Task: estimate the Boltzmann equation in PET-MAD (on a structure that the potential relaxed and DFT didn't) result for cubic PdSiTe (P2_13, no. 198) (temperature: 300, grain: 50).
Answer: Λ at κ_cum/κL = 0.5 (MLP-based phonon BTE, 300 K) 141.4 nm and mean LTC in 50 nm grains at 300 K from Boltzmann transport calculations using a machine-learned force field 5.2 W m-1 K-1

Task: estimate the r²SCAN result for hexagonal Zr5Ga3 (P6_3/mcm, no. 193).
Answer: atomic volume 20.4 Å³ per atom

Q: What does r²SCAN give for monoclinic KBaNbO4 (Cm, no. 8)?
A: The density ρ is 5.03 g/cm3, the energy relative to the most stable decomposition products is 7 meV/atom and the cohesive energy (E_coh) is 5.83 eV per atom.

Q: What does r²SCAN+rVV10 give for monoclinic HfTiSeS5 (Pm, no. 6)?
A: The hole effective mass in the lightest direction is 0.77 m0, the m*_DOS,h is 4.39 m0, the energy separation to the next band at the valence band maximum is 0.14 eV, the smallest energy separation to the next band among states near the valence band maximum is 0.11 eV and the magnitude of the exchange splitting of the valence band edge is 0.00 eV.

Q: What does r²SCAN give for cubic NaAuSb (F-43m, no. 216)?
A: The magnetic moment per atom is 0.00 μB per atom.

Task: estimate the r²SCAN, of the electrons alone, at long wavelengths result for Cs2W2O7 (P21/c).
Answer: optical refractive index 1.820 and birefringence Δn 0.116

Q: What does GGA-PBEsol give for hexagonal MoNiP2 (P6_3/mmc, no. 194)?
A: The full-QHA αV/3 at 300 K (PBEsol) is 7.5 ppm/°C and the PBEsol thermal expansion mode cancellation ratio −α_neg/α_pos at 300 K is 0.0 %.

Q: What does r²SCAN give for cubic TiCu2Zn (Fm-3m, no. 225)?
A: The density ρ is 7.64 g/cm3, the energy relative to the most stable decomposition products is -24 meV/atom, the cohesive energy (E_coh) is 3.68 eV per atom and the DOS(EF) is 0.39 per eV per atom.

Q: What does r²SCAN+U give for tetragonal MnBr2 (I-42d, no. 122)?
A: The atomic volume is 33.1 Å³ per atom.

Task: estimate the r²SCAN result for triclinic KBa2WO5(OH) (P1, no. 1).
Answer: atomic volume 15.5 Å³ per atom

Task: estimate the DD-RSH-CAM with spin-orbit coupling result for orthorhombic SrGa2I4 (Cmmm, no. 65).
Answer: calculated Eg^dir − Eg (DD-RSH-CAM) 0.13 eV

Task: estimate the r²SCAN result for Na2Al2O(BO3)2 (P-31c).
Answer: magnetic moment per atom 0.00 μB per atom

Q: What does BSE on r²SCAN give for monoclinic (HF)(NF3) (P2_1, no. 4)?
A: The X-ray linear dichroism (XLD) at the nitrogen K edge is 12.481 Mb and the Bethe-Salpeter exciton binding energy Eb of the first N 1s absorption peak is 9.4 eV.

Task: estimate the GGA-PBE result for cubic MgMoPt (F-43m, no. 216).
Answer: atomic volume 18.7 Å³ per atom

Task: estimate the r²SCAN+rVV10 result for Ba2Ca2P2O (I4/mmm).
Answer: ΔEf -1.94 eV per atom

Q: What does r²SCAN+rVV10 give for Li8BaAu (Amm2)?
A: The density ρ is 2.70 g/cm3, the cohesive energy (E_coh) is 2.03 eV per atom and the DOS(EF) is 0.482 per eV per atom.

Q: What does r²SCAN with independent particles and HSE06's gap give for NbOBrCl (C2/c) (gap: HSE06, wavelength: 496, thickness: 500)?
A: The absorption coefficient at 496 nm is 0.60 per μm, the theoretical maximum solar cell efficiency for a film 500 nm thick is 12.3 % and the high-frequency dielectric constant ε∞ in the independent-particle approximation is 5.04.

Q: What does PBEsol with the coupling to phonons give for orthorhombic BaIrIn2 (Cmcm, no. 63)?
A: The Sommerfeld constant γ is 5.93 mJ/(mol K²).

Q: What does r²SCAN+rVV10 give for tetragonal ZrCuSiAs (P4/nmm, no. 129)?
A: The ΔEf is -0.70 eV per atom.

Task: estimate the r²SCAN result for Cu3Au-type PaIr3.
Answer: ρ(300 K) for 8 nm × 8 nm wire from r2SCAN 18.0 μΩ cm

Task: estimate the r²SCAN, of the electrons alone, at long wavelengths result for orthorhombic NaBP2O7 (Pcca, no. 54).
Answer: birefringence Δn 0.023 and optical refractive index 1.463

Task: estimate the PBEsol with the coupling to phonons result for HfTc2Al (Fm-3m).
Answer: Sommerfeld constant γ 18.16 mJ/(mol K²)

Task: estimate the r²SCAN+rVV10 result for NaBeF3 (P21/c).
Answer: atomic volume 11.6 Å³ per atom

Q: What does r²SCAN+rVV10 with independent particles and HSE06's gap give for monoclinic TeI (C2/m, no. 12)?
A: The high-frequency dielectric constant ε∞ in the independent-particle approximation is 12.13, the spread of the absorption onset energy E_onset between polarisations is 0.54 eV, the theoretical maximum solar cell efficiency for a film 500 nm thick is 22.0 % and the absorption coefficient at 589 nm is 33.15 per μm.
In experiments on TeI (α, P-1), the electronic permittivity is 12.